DFT results

Compound  System  Method  Remark  Lower end of the estimated range of log10 of the oxidised W versus SiO$_{2}$ uptake-rate ratio at 150 °C  Lower end of the estimated range of log10 of the oxidised W versus SiO$_{2}$ uptake-rate ratio at 250 °C  Lower end of the estimated range of log10 of the oxidised W versus SiO$_{2}$ uptake-rate ratio at 350 °C  log10 of the oxidized-W/SiO$_{2}$ uptake rate ratio, upper limit, at 150 °C  log10 of the oxidized-W/SiO$_{2}$ uptake rate ratio, upper limit, at 250 °C  log10 of the oxidized-W/SiO$_{2}$ uptake rate ratio, upper limit, at 350 °C
OH-terminated amorphous WO$_{3}$ (4.1 groups/nm², a model for natively oxidized W) compared to OH-terminated amorphous SiO$_{2}$ (4.1 groups/nm²)  initial uptake of RuO4 with no inhibitor, under 10 Pa of precursor  transition-state theory on r2SCAN+rVV10 (no better than guessing on published processes)  this method missed its lab check on sticking probabilities; first steps on ideal surfaces, not a film's selectivity; one patch of a glass that a learned potential made; the limits are for a further step that takes 1 s or no time; the slab has a lower form; this approach missed its lab check on selectivity; uptake on oxidised W may be too low  -8.7  -9.3  -9.6  11.8  11.9  11.9